First-principles data

β-phase Si$_{3}$N$_{4}$ (0001) surface functionalized with OH at 6.0 groups/nm² and NH at 6.0 groups/nm², etch step (*N)2(*NH)SiF + HF(g) + NH3(g) → (*N)(*NH)SiF2 + *NH + NH3(g) (HF breaking the Si-N back bond (to *N), with NH3 as the proton's relay), periodic slab with a lateral area of 1.50 nm² by HSE06-D3(BJ)//r²SCAN+rVV10 with a ωB97M-V cluster correction (remark: r2SCAN+rVV10 missed its lab check on barriers; the surface is metastable, as it has a lower form) -> activation barrier (from the adsorbed state) 1.09 eV, transition-state energy (relative to the separated reactants) -0.13 eV, reverse barrier (from the adsorbed products) 0.27 eV